{"compound": "C15 YFe2", "space_group": "Fd-3m", "method": "r2SCAN meta-GGA", "intensity reflection coefficient at 450 nm [%]": 48, "intensity reflection coefficient at 550 nm [%]": 59, "intensity reflection coefficient at 633 nm [%]": 60, "intensity reflection coefficient at 650 nm [%]": 61}